DFT-r2SCAN run on TiFe₃C (Pm3̄m, no. 221) finished: field gradient Vzz (C) = 0.01 ×10²¹ V/m²